Computed values

formula; symmetry; method; result
Ga2Se5; P21, no. 4; r2SCAN+D4; decomposition energy (negative if stable) 38 meV per atom
HfPd5; Cmmm, no. 65; anisotropic Eliashberg theory in PBEsol; critical temperature within the anisotropic Migdal–Eliashberg formalism 0.0 K